Crystal, Symmetry, Case, Method, Remark, Result
Ti₄₈Si₁₂C₄₀ (amorphous), -, quenched from the melt, GGA-PBEsol, some light atoms bonded to each other; a learned potential made the glass, typical nearest Si–Si distance 2.45 Å; typical nearest-neighbor distance dNN from Si sites to C atoms 1.95 Å; typical nearest-neighbor distance dNN from Si sites to Ti atoms 2.52 Å; typical nearest C–C distance 1.98 Å; typical nearest-neighbor distance dNN from C sites to Ti atoms 2.08 Å; typical nearest Ti–Ti distance 2.78 Å
orthorhombic Co₂Si (dicobalt silicide), Pnma, "chemical (antisite) disorder, chemical long-range order 0.51 (1 ordered, 0 random), spin-polarized from a ferromagnetic start", GGA-PBEsol, "a cell changed shape, which a film might not allow", typical nearest-neighbour Si–Si separation 2.51 Å; typical interatomic distance from silicon to the closest cobalt atom 2.28 Å; typical nearest-neighbour Co–Co separation 2.40 Å